Relaxed structures from a DFT study of a Si vacancy near the interface of Si2N2O on Si(001)

They can include metastable forms and reference structures, such as a clean host or a free molecule. Learned potentials proposed many of the starting structures, and made any amorphous part.

A periodic cell (H8N50O25Si160), relaxed in r2SCAN:
243
Lattice="11.5491 0 0 0 11.5491 0 -0.0578 0.2343 28.0609" pbc="T T T"
O 7.347 7.483 0.116
N 11.327 0.223 0.181
N 3.505 3.321 0.371
Si 9.501 3.904 0.741
Si 6.54 11.48 0.685
Si 1.383 0.326 0.908
Si 5.102 3.688 0.942
Si 5.886 7.626 0.887
Si 1.371 7.751 0.938
Si 9.703 0.097 1.002
Si 10.476 7.803 1.071
Si 2.078 4.006 1.154
Si 5.812 1.799 2.129
Si 9.614 5.839 2.139
Si 5.964 9.646 2.12
Si 1.907 9.805 2.063
Si 5.583 5.696 2.211
Si 9.531 2.057 2.283
Si 9.783 9.701 2.315
Si 1.677 2.074 2.434
Si 1.933 5.955 2.393
Si 3.901 9.767 3.416
Si 3.809 1.907 3.521
Si 7.614 5.745 3.511
Si 7.621 1.964 3.62
Si 11.487 5.773 3.635
Si 7.789 9.599 3.594
Si 3.834 5.9 3.73
Si 0.134 9.8 3.68
Si 11.373 2.049 3.776
Si 3.846 0.055 4.948
Si 3.819 3.852 4.933
Si 7.686 7.668 4.918
Si 11.536 7.787 4.926
Si 3.871 7.887 4.924
Si 7.726 11.561 4.936
Si 7.58 3.852 5.007
Si 0.053 0.141 5.119
Si 11.459 3.945 5.093
Si 1.913 3.937 6.33
Si 5.775 7.709 6.295
Si 9.605 7.743 6.303
Si 1.923 7.859 6.268
Si 5.79 11.54 6.292
Si 5.632 3.74 6.44
Si 9.509 3.925 6.359
Si 9.612 11.594 6.353
Si 2.031 0.24 6.482
Si 1.9 5.911 7.595
Si 5.803 9.624 7.642
Si 9.572 1.99 7.674
Si 5.695 5.76 7.655
Si 9.558 5.838 7.697
Si 9.602 9.669 7.69
Si 1.935 9.76 7.672
Si 5.609 1.725 7.883
Si 2.065 2.237 7.949
Si 7.651 1.947 9.037
Si 11.519 2.056 9.022
Si -0.019 5.825 8.983
Si 3.765 5.814 8.995
Si 7.618 5.802 9.03
Si 0.007 9.717 9.021
Si 3.886 9.716 8.994
Si 7.684 9.691 9.054
Si 4.085 0.285 10.072
Si 3.544 3.769 10.174
Si 0.046 0.13 10.349
Si 0 7.747 10.318
Si 3.822 7.755 10.325
Si 7.584 3.863 10.399
Si 11.446 3.939 10.42
Si 7.644 7.737 10.354
Si 7.748 11.627 10.427
Si 2.083 0.271 11.54
Si 5.553 3.782 11.621
Si 9.611 7.73 11.633
Si 5.776 0.115 11.716
Si 9.692 0.102 11.735
Si 5.713 7.699 11.69
Si 1.919 7.798 11.678
Si 1.821 3.936 11.786
Si 9.523 3.901 11.77
Si 5.699 9.664 12.949
Si 9.652 9.656 12.945
Si 1.973 9.836 12.851
Si 5.667 5.737 13.015
Si 1.901 5.906 13.093
Si 9.54 5.865 13.055
Si 1.904 2.014 13.197
Si 5.696 1.999 13.193
Si 9.652 1.986 13.169
Si 7.675 9.559 14.178
Si 0.057 9.865 14.225
Si 3.783 9.714 14.307
Si 7.61 5.756 14.409
Si 11.473 6.002 14.371
Si 7.71 1.948 14.488
Si 3.829 5.798 14.482
Si -0.017 2.043 14.652
Si 3.783 1.99 14.673
Si -0.005 8.025 15.623
Si 7.64 11.382 15.57
Si 7.572 7.742 15.686
Si 3.771 7.811 15.686
Si 0.012 4.194 15.823
Si 7.803 3.895 15.871
Si 3.791 11.451 15.889
Si 11.443 11.505 15.915
Si 3.804 4.002 16.067
Si 9.553 8.231 16.859
Si 5.837 10.698 16.881
Si 5.641 8.181 17.039
Si 1.853 7.871 17.064
Si 9.359 11.132 17.136
Si 5.894 3.671 17.214
Si 1.824 11.111 17.245
Si 9.733 4.428 17.278
Si 1.799 4.645 17.313
O 9.29 1.009 17.991
N 1.692 6.307 18.015
N 1.905 9.449 17.969
N 9.092 9.594 18.013
N 6.088 2.196 18.253
H 10.048 3.361 18.251
Si 9.781 6.594 18.427
O 5.317 7.267 18.41
O 1.489 3.511 18.481
N 1.932 0.664 18.594
N 6.306 4.696 18.613
Si 6.157 0.497 18.716
N 8.269 7.163 19.056
Si 1.727 2.211 19.411
Si 5.5 5.982 19.411
Si 8.854 1.46 19.476
Si 6.644 3.267 19.496
Si 8.301 8.855 19.454
N 11.024 7.049 19.622
N 4.859 11.215 19.598
Si 3.317 0.347 19.703
Si 1.12 6.557 19.671
Si 1.659 9.456 19.676
N 7.502 0.477 19.866
H 7.924 6.672 19.877
O 6.816 9.386 19.916
N 3.372 2.056 19.956
N 8.244 3.018 19.961
N 4.107 5.142 19.994
O 0.08 9.655 20.023
N 2.111 7.912 20.333
O 10.127 1.17 20.437
N 2.519 10.633 20.6
Si 4.118 3.415 20.658
Si 10.846 8.399 20.709
Si 5.514 10.011 20.74
O 5.711 3.123 20.835
N 1.338 5.317 20.78
O 6.274 6.478 20.818
N 0.808 2.491 20.933
N 9.227 8.794 20.924
Si 2.999 5.475 21.243
N 4.731 8.589 21.429
Si 7.496 0.336 21.584
Si 10.847 2.067 21.588
Si 8.433 3.266 21.678
O 10.045 3.495 21.784
Si 1.338 3.904 21.784
Si 3.078 8.129 21.805
N 3.056 3.879 21.873
N 6.029 11.134 21.982
H 7.692 4.44 22.122
Si 5.913 7.448 22.102
O -0.033 8.181 22.179
Si 2.42 10.778 22.276
N 8.716 10.979 22.334
N 8.038 1.771 22.484
N 3.056 6.582 22.52
Si 8.688 9.294 22.472
N 7.175 8.471 22.739
O 3.613 11.728 22.718
O 1.073 11.423 22.842
N 2.591 9.258 22.985
Si 5.134 0.322 23.216
N 10.752 1.423 23.213
Si 9.136 0.717 23.409
N 5.168 2.035 23.383
H 6.047 2.533 23.419
N 0.804 4.26 23.439
N 5.384 6.388 23.471
H 6.803 8.794 23.634
Si 11.098 8.07 23.745
Si 0.81 1.082 23.894
O 7.946 6.062 23.883
N 10.529 6.496 23.95
N 9.735 9.127 23.911
N 2.199 2.122 23.964
Si 3.774 5.975 23.998
Si 3.874 2.603 24.305
N 3.494 4.313 24.444
Si 11.314 5.097 24.432
Si 6.524 5.968 24.625
Si 2.198 9.357 24.645
Si 1.888 3.676 24.674
Si 9.209 5.944 24.843
N 0.88 8.214 24.846
N 5.407 11.354 24.815
H 1.788 10.696 24.948
N 8.523 11.568 24.908
N 9.87 4.351 25.033
H 5.237 10.403 25.117
O 6.547 4.469 25.246
Si 9.208 10.034 25.281
N 3.205 6.783 25.421
O 0.561 0.712 25.457
O 3.453 9.293 25.748
O 6.432 7.114 25.789
N 0.668 5.53 25.884
Si 1.506 6.983 25.885
N 4.126 2.069 25.975
Si 5.418 0.967 26.076
O 8.08 9.19 26.113
N 6.862 1.95 26.154
N 9.793 1.736 26.337
N 1.634 3.238 26.344
O 8.918 6.688 26.261
O 10.413 10.486 26.288
Si 8.258 0.977 26.378
Si 9.761 3.431 26.463
Si 10.977 0.473 26.554
Si 6.875 3.618 26.616
Si 7.698 7.707 26.619
Si 3.545 7.942 26.666
Si 2.942 2.427 27.153
Si 0.798 4.416 27.269
N 8.37 3.878 27.386
N 1.979 7.67 27.407
O 5.452 11.647 27.465
O 5.783 4.226 27.6
N 10.789 3.98 27.712
H 9.989 8.203 27.728
O 2.403 1.009 27.8
O 4.704 8.015 27.756
N 8.144 0.284 28.019

A periodic cell (H8N50O25Si160), relaxed in r2SCAN:
243
Lattice="11.5491 0 0 0 11.5491 0 -0.0578 0.2343 28.0609" pbc="T T T"
O 7.343 7.464 0.111
N 11.322 0.209 0.182
N 3.499 3.309 0.374
Si 9.499 3.885 0.746
Si 6.534 11.466 0.684
Si 1.379 0.311 0.906
Si 5.097 3.676 0.945
Si 5.882 7.611 0.882
Si 1.358 7.738 0.929
Si 9.698 0.074 1.001
Si 10.462 7.771 1.045
Si 2.073 3.996 1.157
Si 5.808 1.786 2.128
Si 9.621 5.823 2.144
Si 5.953 9.626 2.114
Si 1.892 9.784 2.058
Si 5.576 5.688 2.211
Si 9.525 2.033 2.281
Si 9.748 9.656 2.286
Si 1.672 2.059 2.431
Si 1.925 5.948 2.391
Si 3.891 9.735 3.404
Si 3.802 1.887 3.515
Si 7.616 5.755 3.499
Si 7.616 1.955 3.619
Si 7.766 9.596 3.599
Si 0.092 9.73 3.645
Si 11.494 5.75 3.653
Si 3.823 5.894 3.729
Si 11.366 2.015 3.77
Si 3.816 3.841 4.917
Si 7.688 7.668 4.928
Si 3.873 7.873 4.943
Si 3.818 11.568 4.923
Si 7.599 3.869 4.974
Si 0.017 7.759 4.966
Si 7.668 11.559 4.954
Si 11.516 0.052 5.05
Si 11.47 3.91 5.096
Si 1.925 3.87 6.331
Si 5.779 7.736 6.314
Si 9.616 7.729 6.308
Si 1.964 7.81 6.345
Si 5.726 11.567 6.323
Si 9.565 11.577 6.35
Si 1.927 0.058 6.352
Si 5.659 3.803 6.383
Si 9.51 3.918 6.351
Si 1.941 5.825 7.641
Si 1.867 1.97 7.735
Si 9.489 1.983 7.668
Si 5.728 5.782 7.662
Si 9.582 5.824 7.702
Si 5.794 9.653 7.681
Si 9.623 9.655 7.689
Si 5.552 1.853 7.839
Si 2.011 9.736 7.777
Si 7.579 1.964 9.041
Si 11.429 2.023 8.987
Si 0.005 5.812 8.995
Si 3.825 5.773 9.031
Si 7.647 5.8 9.042
Si 0.023 9.711 9.035
Si 7.707 9.675 9.043
Si 3.991 9.751 9.16
Si 3.555 1.782 9.383
Si -0.006 0.134 10.349
Si 0.027 7.74 10.328
Si 3.865 7.731 10.34
Si 7.631 3.872 10.425
Si 11.516 3.915 10.406
Si 7.662 7.735 10.366
Si 7.673 11.613 10.394
Si 3.758 3.877 10.464
Si 2.083 0.434 11.448
Si 9.634 7.727 11.636
Si 5.685 11.518 11.633
Si 9.632 0.105 11.731
Si 5.747 7.66 11.727
Si 1.952 7.837 11.682
Si 5.7 3.842 11.794
Si 9.587 3.898 11.766
Si 1.854 3.99 11.848
Si 2.032 9.936 12.767
Si 9.67 9.661 12.937
Si 5.72 9.629 12.971
Si 5.653 1.906 13.149
Si 5.749 5.767 13.131
Si 9.574 5.865 13.062
Si 1.915 5.963 13.127
Si 9.64 1.984 13.169
Si 1.875 2.05 13.219
Si 7.712 9.549 14.195
Si 0.104 9.911 14.181
Si 3.786 9.725 14.298
Si 11.489 6.033 14.391
Si 7.689 1.907 14.47
Si 3.848 5.812 14.511
Si 7.679 5.773 14.473
Si 3.773 1.985 14.671
Si 11.51 2.063 14.668
Si 0.019 8.071 15.608
Si 7.657 11.371 15.58
Si 3.778 7.829 15.695
Si 7.61 7.754 15.727
Si 0.005 4.211 15.83
Si 7.803 3.867 15.874
Si 3.798 11.452 15.891
Si 11.454 11.518 15.908
Si 3.807 4.001 16.071
Si 9.59 8.265 16.87
Si 5.845 10.702 16.885
Si 5.654 8.19 17.046
Si 1.862 7.881 17.067
Si 9.376 11.144 17.145
Si 5.894 3.671 17.219
Si 1.831 11.116 17.247
Si 9.732 4.424 17.29
Si 1.798 4.648 17.316
O 9.301 1.024 17.993
N 1.691 6.314 18.013
N 1.906 9.457 17.975
N 9.119 9.614 18.031
N 6.089 2.199 18.259
H 10.082 3.378 18.275
Si 9.79 6.603 18.422
O 5.319 7.271 18.411
O 1.493 3.514 18.486
N 1.936 0.668 18.596
N 6.311 4.699 18.614
Si 6.161 0.5 18.719
N 8.275 7.179 19.04
Si 1.73 2.213 19.414
Si 5.502 5.984 19.411
Si 8.858 1.465 19.48
Si 6.648 3.271 19.5
Si 8.31 8.865 19.457
N 11.026 7.048 19.626
N 4.862 11.216 19.599
Si 3.32 0.348 19.706
Si 1.122 6.559 19.672
Si 1.66 9.459 19.681
N 7.508 0.479 19.866
H 7.922 6.68 19.852
O 6.822 9.389 19.917
N 3.376 2.057 19.959
N 8.247 3.021 19.965
N 4.11 5.144 19.994
O 0.082 9.655 20.032
N 2.113 7.913 20.334
O 10.129 1.171 20.442
N 2.522 10.635 20.603
Si 4.121 3.417 20.66
Si 10.848 8.396 20.715
Si 5.517 10.011 20.741
O 5.714 3.128 20.839
N 1.34 5.317 20.778
O 6.281 6.481 20.814
N 0.811 2.492 20.935
N 9.228 8.789 20.93
Si 3 5.476 21.241
N 4.733 8.588 21.429
Si 7.5 0.335 21.585
Si 10.85 2.066 21.592
Si 8.435 3.265 21.684
O 10.047 3.494 21.79
Si 1.341 3.905 21.785
Si 3.08 8.129 21.806
N 3.059 3.881 21.874
N 6.032 11.134 21.983
H 7.694 4.437 22.128
Si 5.915 7.445 22.102
O -0.031 8.174 22.183
Si 2.422 10.778 22.279
N 8.718 10.975 22.335
N 8.04 1.768 22.487
N 3.055 6.582 22.519
Si 8.688 9.29 22.475
N 7.175 8.468 22.742
O 3.616 11.727 22.719
O 1.075 11.421 22.845
N 2.592 9.257 22.987
Si 5.137 0.32 23.218
N 10.753 1.42 23.216
Si 9.137 0.712 23.411
N 5.169 2.032 23.387
H 6.047 2.532 23.425
N 0.805 4.258 23.439
N 5.383 6.379 23.464
H 6.801 8.791 23.636
Si 11.095 8.061 23.747
Si 0.81 1.079 23.897
O 7.942 6.049 23.875
N 10.525 6.487 23.949
N 9.734 9.12 23.913
N 2.198 2.119 23.965
Si 3.773 5.97 23.994
Si 3.873 2.599 24.308
N 3.494 4.309 24.445
Si 11.311 5.088 24.432
Si 6.521 5.96 24.621
Si 2.193 9.351 24.645
Si 1.888 3.673 24.677
Si 9.203 5.93 24.836
N 0.878 8.204 24.845
N 5.406 11.348 24.815
N 8.521 11.56 24.909
N 9.867 4.34 25.031
H 1.776 10.686 24.951
H 5.232 10.397 25.116
O 6.545 4.464 25.249
Si 9.206 10.025 25.283
N 3.204 6.777 25.416
O 0.559 0.708 25.459
O 3.447 9.288 25.75
O 6.427 7.111 25.779
N 0.666 5.519 25.882
Si 1.505 6.972 25.882
N 4.123 2.061 25.977
Si 5.414 0.959 26.077
O 8.079 9.18 26.115
N 6.859 1.943 26.155
N 9.789 1.727 26.34
N 1.632 3.231 26.345
O 8.907 6.672 26.254
O 10.412 10.477 26.288
Si 8.254 0.968 26.38
Si 9.757 3.423 26.463
Si 10.974 0.465 26.555
Si 6.872 3.61 26.618
Si 7.693 7.696 26.615
Si 3.541 7.934 26.663
Si 2.937 2.416 27.154
Si 0.795 4.407 27.271
N 8.367 3.869 27.388
N 1.977 7.656 27.404
O 5.445 11.638 27.465
O 5.779 4.216 27.603
N 10.786 3.97 27.713
O 4.703 8.005 27.75
H 9.992 8.138 27.695
O 2.398 0.996 27.798
N 8.138 0.27 28.017

A periodic cell (H8N50O25Si160, charge +2), relaxed in r2SCAN:
243
Lattice="11.5491 0 0 0 11.5491 0 -0.0578 0.2343 28.0609" pbc="T T T"
O 7.354 7.458 0.111
N 11.32 0.213 0.178
N 3.496 3.313 0.373
Si 9.488 3.892 0.721
Si 6.537 11.466 0.669
Si 1.375 0.318 0.892
Si 5.096 3.68 0.925
Si 5.891 7.608 0.868
Si 1.361 7.745 0.912
Si 9.696 0.079 0.985
Si 10.471 7.778 1.015
Si 2.069 4.005 1.142
Si 1.891 9.788 2.039
Si 5.811 1.789 2.107
Si 9.622 5.837 2.114
Si 5.96 9.624 2.096
Si 5.586 5.686 2.195
Si 9.522 2.042 2.254
Si 9.751 9.654 2.259
Si 1.668 2.069 2.414
Si 1.921 5.958 2.376
Si 3.894 9.735 3.368
Si 3.804 1.892 3.481
Si 7.628 5.773 3.474
Si 7.619 1.964 3.592
Si 11.486 5.741 3.624
Si 7.776 9.595 3.573
Si 0.091 9.727 3.62
Si 11.356 2.02 3.743
Si 3.826 5.894 3.7
Si 3.83 3.843 4.885
Si 7.651 3.889 4.929
Si 7.683 7.682 4.919
Si 11.524 7.747 4.925
Si 3.863 7.876 4.909
Si 3.824 11.568 4.876
Si 7.696 11.56 4.911
Si 11.502 0.056 5.011
Si 11.483 3.906 5.075
Si 5.747 11.591 6.247
Si 1.924 0.056 6.282
Si 1.945 3.844 6.305
Si 5.713 3.873 6.294
Si 9.537 3.915 6.344
Si 1.931 7.735 6.266
Si 9.599 7.73 6.308
Si 5.753 7.751 6.297
Si 9.572 11.58 6.337
Si 1.932 5.792 7.626
Si 1.856 9.69 7.636
Si 1.934 1.929 7.709
Si 5.717 1.925 7.687
Si 9.57 1.977 7.665
Si 5.736 5.801 7.651
Si 9.583 5.819 7.694
Si 5.794 9.715 7.65
Si 9.571 9.664 7.685
Si 3.822 9.478 8.857
Si 7.655 2.001 9.02
Si 11.514 2.001 8.995
Si 3.822 5.741 9.006
Si 0.002 5.782 8.989
Si 7.652 5.813 9.035
Si 11.514 9.67 9.033
Si 3.816 1.884 9.129
Si 7.665 9.699 9.07
Si 0.005 0.094 10.342
Si 0.002 7.704 10.323
Si 7.655 0.114 10.395
Si -0.009 3.889 10.409
Si 7.659 3.89 10.425
Si 3.829 7.699 10.363
Si 7.651 7.744 10.362
Si 3.811 3.836 10.463
Si 9.616 7.719 11.641
Si 9.631 0.115 11.749
Si 1.898 0.202 11.745
Si 1.907 7.747 11.697
Si 5.739 7.71 11.716
Si 5.8 0.153 11.847
Si 1.884 3.91 11.831
Si 5.739 3.887 11.807
Si 9.609 3.897 11.77
Si 1.966 9.748 12.918
Si 9.642 9.657 12.932
Si 5.651 9.674 12.971
Si 5.745 5.815 13.137
Si 1.925 5.878 13.134
Si 9.575 5.86 13.067
Si 9.659 1.993 13.187
Si 1.903 2.023 13.278
Si 5.703 2.034 13.284
Si 7.684 9.596 14.193
Si 0.02 9.869 14.258
Si 11.492 6.006 14.394
Si 3.773 9.709 14.368
Si 7.745 1.95 14.545
Si 3.851 5.806 14.527
Si 7.68 5.79 14.477
Si 3.785 1.997 14.743
Si 11.514 2.056 14.703
Si 7.653 11.391 15.607
Si 3.778 7.808 15.733
Si 7.59 7.774 15.722
Si -0.003 8.019 15.654
Si 7.817 3.91 15.916
Si 0.01 4.208 15.856
Si 3.797 11.453 15.932
Si 11.448 11.513 15.94
Si 3.809 4.017 16.11
Si 9.559 8.263 16.886
Si 5.845 10.703 16.915
Si 1.858 7.878 17.096
Si 5.649 8.191 17.074
Si 5.899 3.677 17.247
Si 9.372 11.146 17.174
Si 9.743 4.435 17.32
Si 1.801 4.655 17.345
Si 1.825 11.113 17.277
O 9.297 1.03 18.003
N 1.687 6.317 18.03
N 1.901 9.454 17.984
N 9.112 9.61 18.039
N 6.094 2.204 18.268
H 10.082 3.378 18.294
O 5.325 7.269 18.426
O 1.488 3.511 18.492
Si 9.781 6.601 18.454
N 1.927 0.668 18.609
N 6.317 4.704 18.63
Si 6.159 0.509 18.744
N 8.263 7.178 19.053
Si 1.726 2.214 19.431
Si 5.503 5.983 19.434
Si 8.859 1.469 19.497
Si 6.653 3.274 19.519
Si 8.3 8.865 19.478
N 11.021 7.057 19.632
N 4.859 11.217 19.605
Si 3.317 0.35 19.722
Si 1.117 6.564 19.694
Si 1.653 9.462 19.697
N 7.509 0.482 19.876
H 7.908 6.686 19.871
O 6.813 9.394 19.912
N 3.376 2.06 19.958
N 8.252 3.027 19.975
N 4.108 5.143 19.998
O 0.072 9.661 20.025
N 2.106 7.917 20.344
O 10.134 1.169 20.446
N 2.517 10.635 20.61
Si 4.12 3.416 20.67
Si 10.843 8.409 20.726
O 5.714 3.126 20.849
N 1.336 5.315 20.785
O 6.286 6.482 20.827
Si 5.514 10.009 20.753
N 0.811 2.49 20.942
N 9.222 8.789 20.939
Si 2.998 5.475 21.249
N 4.73 8.585 21.429
Si 7.5 0.337 21.598
Si 10.851 2.065 21.602
Si 8.44 3.27 21.699
O 10.053 3.496 21.795
Si 1.338 3.903 21.794
Si 3.079 8.13 21.817
N 3.056 3.88 21.878
N 6.031 11.135 21.986
H 7.697 4.442 22.137
Si 5.912 7.448 22.114
O -0.027 8.191 22.186
Si 2.422 10.78 22.288
N 8.72 10.976 22.339
N 8.044 1.77 22.492
N 3.05 6.582 22.524
Si 8.684 9.293 22.489
O 3.615 0.19 22.706
N 7.164 8.483 22.746
O 1.072 11.418 22.85
N 2.6 9.261 22.995
Si 5.133 0.323 23.219
N 10.754 1.42 23.223
Si 9.141 0.712 23.416
N 5.172 2.034 23.388
H 6.051 2.532 23.436
N 0.805 4.257 23.441
N 5.379 6.382 23.467
H 6.773 8.837 23.621
Si 11.097 8.068 23.752
Si 0.813 1.079 23.9
O 7.94 6.061 23.869
N 10.528 6.492 23.94
N 9.732 9.12 23.919
N 2.2 2.118 23.965
Si 3.772 5.969 23.997
Si 3.874 2.601 24.306
N 3.494 4.309 24.446
Si 11.31 5.093 24.427
Si 6.521 5.961 24.618
Si 1.889 3.672 24.674
Si 2.197 9.358 24.653
Si 9.204 5.938 24.826
N 0.879 8.214 24.849
N 5.397 11.345 24.814
N 8.519 11.558 24.909
N 9.865 4.344 25.02
H 1.79 10.697 24.958
H 5.215 10.396 25.115
O 6.547 4.459 25.232
Si 9.202 10.024 25.288
N 3.204 6.777 25.417
O 0.564 0.709 25.463
O 6.425 7.102 25.786
O 3.453 9.29 25.755
N 0.662 5.527 25.88
Si 1.505 6.977 25.877
N 4.123 2.065 25.976
Si 5.409 0.957 26.072
O 8.075 9.182 26.12
N 6.854 1.941 26.154
O 8.912 6.675 26.248
N 9.787 1.73 26.337
N 1.629 3.233 26.343
O 10.408 10.479 26.294
Si 8.251 0.97 26.371
Si 9.755 3.426 26.449
Si 10.971 0.467 26.547
Si 6.867 3.611 26.602
Si 7.694 7.694 26.608
Si 3.547 7.932 26.659
Si 2.935 2.419 27.146
Si 0.789 4.413 27.259
N 8.362 3.872 27.374
N 1.981 7.657 27.402
O 5.44 11.636 27.462
O 5.776 4.224 27.588
N 10.781 3.975 27.705
H 10.004 8.139 27.666
O 2.401 1 27.796
O 4.704 8 27.752
N 8.137 0.27 28.012

A periodic cell (H8N50O25Si160, charge +3, net moment 1 μB), relaxed in r2SCAN:
243
Lattice="11.5491 0 0 0 11.5491 0 -0.0578 0.2343 28.0609" pbc="T T T"
O 7.361 7.47 0.107
N 11.324 0.225 0.176
N 3.497 3.329 0.367
Si 9.491 3.913 0.706
Si 6.546 11.475 0.658
Si 1.379 0.332 0.885
Si 5.095 3.694 0.915
Si 5.898 7.619 0.856
Si 1.368 7.763 0.901
Si 9.703 0.096 0.979
Si 10.477 7.803 1.018
Si 2.071 4.026 1.128
Si 1.901 9.803 2.042
Si 5.811 1.801 2.107
Si 9.628 5.853 2.103
Si 5.965 9.636 2.096
Si 5.594 5.7 2.19
Si 9.53 2.067 2.254
Si 9.766 9.682 2.277
Si 1.676 2.091 2.413
Si 1.925 5.977 2.367
Si 3.903 9.745 3.367
Si 3.809 1.904 3.475
Si 7.641 5.802 3.457
Si 7.622 1.981 3.586
Si 11.489 5.763 3.613
Si 7.782 9.612 3.571
Si 0.113 9.749 3.632
Si 11.367 2.034 3.744
Si 3.831 5.919 3.684
Si 3.829 3.869 4.859
Si 7.677 3.914 4.91
Si 7.684 7.695 4.915
Si 11.534 7.758 4.922
Si 3.866 7.887 4.91
Si 3.832 11.582 4.871
Si 7.714 11.584 4.913
Si 11.527 0.087 5.035
Si 11.496 3.926 5.075
Si 1.967 0.057 6.32
Si 1.971 3.869 6.311
Si 5.715 3.935 6.26
Si 9.547 3.929 6.346
Si 9.604 7.747 6.294
Si 1.926 7.773 6.263
Si 5.766 7.794 6.291
Si 5.744 11.577 6.252
Si 9.586 11.588 6.345
Si 5.86 1.982 7.539
Si 1.925 5.826 7.614
Si 5.744 5.842 7.639
Si 1.958 1.965 7.691
Si 9.591 1.99 7.658
Si 9.588 5.842 7.689
Si 1.89 9.677 7.654
Si 5.77 9.705 7.666
Si 9.578 9.666 7.687
Si 0.007 1.996 9.029
Si 0.004 5.8 8.986
Si 3.819 5.802 8.987
Si 7.653 5.832 9.027
Si 3.825 9.736 8.992
Si 11.525 9.686 9.021
Si 7.649 2 9.053
Si 7.662 9.715 9.054
Si -0.005 7.723 10.321
Si 3.823 7.762 10.344
Si 3.801 0.138 10.36
Si 7.663 0.102 10.413
Si 7.665 3.913 10.417
Si 11.526 3.906 10.401
Si 7.65 7.763 10.357
Si 11.51 11.631 10.368
Si 3.794 3.997 10.505
Si 9.611 7.727 11.643
Si 9.605 0.108 11.743
Si 1.888 0.209 11.713
Si 5.714 0.175 11.747
Si 5.723 7.726 11.7
Si 1.909 7.766 11.685
Si 5.742 3.849 11.791
Si 1.857 3.886 11.832
Si 9.606 3.891 11.776
Si 9.62 9.656 12.949
Si 1.915 9.753 12.936
Si 5.673 9.691 12.962
Si 5.727 5.825 13.111
Si 1.927 5.89 13.116
Si 9.567 5.86 13.059
Si 9.65 1.985 13.187
Si 1.882 2.002 13.287
Si 5.712 2.007 13.278
Si 7.657 9.559 14.199
Si 3.765 9.71 14.335
Si 0.001 9.847 14.274
Si 11.486 5.992 14.388
Si 7.731 1.943 14.541
Si 3.844 5.8 14.517
Si 7.672 5.768 14.466
Si 3.781 1.995 14.728
Si 11.505 2.051 14.706
Si 7.647 11.375 15.597
Si 3.771 7.812 15.711
Si 7.574 7.753 15.719
Si -0.022 8.004 15.652
Si 7.814 3.893 15.912
Si -0.001 4.198 15.852
Si 3.796 11.445 15.911
Si 11.432 11.506 15.939
Si 3.805 4.009 16.098
Si 9.549 8.23 16.896
Si 5.836 10.694 16.908
Si 1.849 7.872 17.089
Si 5.639 8.179 17.069
Si 5.894 3.672 17.243
Si 9.362 11.128 17.174
Si 9.734 4.427 17.323
Si 1.796 4.654 17.339
Si 1.817 11.109 17.269
O 9.285 1.016 17.995
N 1.685 6.314 18.023
N 1.896 9.449 17.972
N 9.099 9.591 18.032
N 6.09 2.199 18.261
H 10.083 3.352 18.273
O 5.31 7.263 18.42
O 1.486 3.507 18.482
Si 9.772 6.585 18.466
N 1.929 0.666 18.596
N 6.311 4.699 18.623
Si 6.158 0.505 18.739
N 8.256 7.162 19.065
Si 1.725 2.211 19.423
Si 5.497 5.978 19.429
Si 8.856 1.464 19.49
Si 6.65 3.27 19.513
Si 8.295 8.851 19.479
N 11.019 7.051 19.633
N 4.857 11.212 19.596
Si 3.317 0.347 19.713
Si 1.115 6.561 19.693
Si 1.65 9.459 19.69
N 7.505 0.48 19.871
N 3.375 2.057 19.949
H 7.897 6.674 19.882
O 6.809 9.389 19.905
N 8.251 3.024 19.965
N 4.104 5.137 19.992
O 0.069 9.657 20.01
N 2.105 7.915 20.336
O 10.134 1.166 20.436
N 2.514 10.635 20.6
Si 4.118 3.412 20.664
Si 10.842 8.408 20.72
Si 5.512 10.006 20.747
O 5.712 3.121 20.843
N 1.337 5.312 20.78
O 6.277 6.477 20.823
N 0.811 2.486 20.934
N 9.221 8.787 20.937
Si 2.998 5.471 21.246
N 4.729 8.584 21.424
Si 7.498 0.336 21.592
Si 10.85 2.063 21.591
Si 8.442 3.272 21.688
O 10.054 3.495 21.784
Si 1.337 3.9 21.785
Si 3.079 8.129 21.811
N 3.055 3.875 21.875
N 6.029 11.133 21.98
H 7.699 4.445 22.127
Si 5.91 7.449 22.108
O -0.023 8.202 22.181
Si 2.422 10.78 22.278
N 8.718 10.977 22.336
N 8.044 1.771 22.484
N 3.05 6.58 22.519
Si 8.682 9.294 22.485
O 3.614 0.191 22.697
N 7.162 8.485 22.74
O 1.072 11.416 22.844
N 2.602 9.263 22.988
Si 5.132 0.323 23.211
N 10.756 1.422 23.216
Si 9.143 0.716 23.405
N 5.177 2.033 23.385
H 6.055 2.534 23.412
N 0.805 4.257 23.436
N 5.379 6.387 23.465
H 6.759 8.854 23.604
Si 11.101 8.077 23.745
Si 0.815 1.079 23.89
O 7.944 6.069 23.869
N 10.534 6.5 23.933
N 9.733 9.124 23.918
N 2.204 2.117 23.961
Si 3.773 5.972 23.992
Si 3.879 2.606 24.295
N 3.496 4.311 24.441
Si 11.314 5.101 24.418
Si 6.523 5.967 24.614
Si 2.203 9.367 24.644
Si 1.892 3.671 24.661
Si 9.21 5.949 24.822
N 0.882 8.226 24.846
N 5.397 11.347 24.809
N 8.525 11.565 24.906
N 9.869 4.354 25.016
H 1.806 10.708 24.951
H 5.211 10.4 25.113
O 6.547 4.464 25.227
Si 9.205 10.03 25.283
N 3.205 6.779 25.415
O 0.567 0.714 25.458
O 3.461 9.294 25.746
O 6.429 7.104 25.788
N 0.658 5.541 25.877
Si 1.506 6.988 25.87
N 4.128 2.073 25.971
Si 5.412 0.963 26.062
O 8.076 9.194 26.121
N 6.859 1.946 26.154
O 8.923 6.689 26.245
N 9.791 1.738 26.339
N 1.63 3.243 26.336
O 10.406 10.487 26.299
Si 8.257 0.978 26.358
Si 9.759 3.435 26.441
Si 10.973 0.474 26.537
Si 6.871 3.617 26.593
Si 7.7 7.702 26.601
Si 3.553 7.938 26.649
Si 2.939 2.432 27.133
Si 0.79 4.426 27.244
N 8.366 3.881 27.369
N 1.985 7.671 27.396
O 5.445 11.647 27.46
O 5.783 4.228 27.586
N 10.787 3.981 27.701
H 9.995 8.179 27.675
O 2.409 1.018 27.801
O 4.704 8.01 27.751
N 8.145 0.281 28.015
